Simulation summary

Crystal & Space group & System & Functional & Remark & Substitution energy [eV] \\
\hline
omeiite (OsAs2) & - & C substitutional on As, on 1 of 16 sublattice sites & revTPSS & doubtful: it includes the strain energy of another functional's geometry & 3.83 \\
SnGe2Te3 & Cm, No. 8 & Sb substitutional on Sn, on 1 of 4 sublattice sites & r²SCAN & - & 1.08 \\
TiSiC2 & P63mc & Zr substituting for Ti, 1 in 8 & GGA-PBE & doubtful: it includes the strain energy of another functional's geometry & 0.46 \\
ScIn3O6 & R3 & Sn substituting for In (site 1 of 3), 1 in 9 & GGA-PBE & - & 0.80 \\
Sn4Ge2SeTe5 & P3m1, No. 156 & Ag substitutional on Sn (site 1 of 4), on 1 of 12 sublattice sites & PET-OMat-S (machine-learned potential) & - & 0.44 \\
3C-SiC & F-43m & B substituting for Si, 1 in 16 & PET-OMat-S (machine-learned potential) & - & 2.12 \\
Al4HfZrC5 & Cm, No. 8 & Si substitutional on C (site 5 of 5), on 1 of 15 sublattice sites & GGA-PBE & - & 1.58 \\
HfSnO4 & P-4m2, No. 115 & vanadium substitutional on Sn, on 1 of 4 sublattice sites & GGA-PBE & - & -1.60 \\
Al3BSb2As2 & Pmm2, No. 25 & Ge substitutional on B, on 1 of 4 sublattice sites & PET-OMat-S+D3(BJ) (machine-learned potential) & - & -1.25 \\
minrecordite CaZnC2O6 & - & B substitutional on C, on 1 of 8 sublattice sites & r²SCAN & doubtful & -0.68 \\
Si2CGe & Pmm2, No. 25 & Co substitutional on Si (next to 2 Ge and 2 Si), on 1 of 16 sublattice sites & MACE-MPA-0 (machine-learned potential) & - & -1.33 \\
ordered Hf0.25Zr0.75O2 & I-42m, No. 121 & Ta substitutional on Zr (site 1 of 2), on 1 of 12 sublattice sites & GGA-PBE & doubtful: it includes the strain energy of another functional's geometry & 3.35 \\
ordered AlAs0.5P0.5 & P-4m2, No. 115 & Se substitutional on P, on 1 of 8 sublattice sites & PET-OMat-S (machine-learned potential) & - & 0.00 \\
ZnN2H4Se & P2_1, No. 4 & In substitutional on Zn, on 1 of 4 sublattice sites & WC & doubtful: it includes the strain energy of another functional's geometry & 1.45 \\
Hf3P2 & Pnma & W substituting for Hf (site 1 of 3), 1 in 24 & PET-MAD-S 1.6 (machine-learned potential) & - & 2.01 \\
SrAg4SbBi & R3m & Hg substituting for Ag (next to 9 Ag, 1 Bi, 3 Sb and 1 Sr), 1 in 16 & LDA & doubtful: it includes the strain energy of another functional's geometry & 0.25 \\
delafossite CuInO2 & - & Sn substitutional on In, on 1 of 7 sublattice sites & revPBE & doubtful: it includes the strain energy of another functional's geometry & 0.43 \\
Co3NiSi8 & I4/mmm & Cu substituting for Ni, 1 in 4 & GGA-PBEsol & doubtful: it includes the strain energy of another functional's geometry & 1.45 \\
TiCrP & P-62m, No. 189 & Nb substitutional on Cr, on 1 of 9 sublattice sites & rSCAN & doubtful: it includes the strain energy of another functional's geometry & 0.56 \\
Mo3CoB3 & Cmcm & Pd substituting for Co, 1 in 6 & GGA-PBEsol & - & 1.34 \\
Ge3N4 & I-43d, No. 220 & Sb substitutional on Ge, on 1 of 12 sublattice sites & RPBE & doubtful: it includes the strain energy of another functional's geometry & 3.04 \\
α-Si3N4 & P31c & S substituting for N (site 4 of 4), 1 in 16 & MACE-MPA-0+D3(BJ) (machine-learned potential) & - & 2.23 \\
chalcopyrite CuGaS2 & - & Pb substitutional on Cu, on 1 of 8 sublattice sites & GGA-PBE & doubtful: it includes the strain energy of another functional's geometry & 2.36 \\
TiSnS3Se & P3m1, No. 156 & Te substitutional on Se, on 1 of 4 sublattice sites & PBE+D3(BJ) & - & 0.48 \\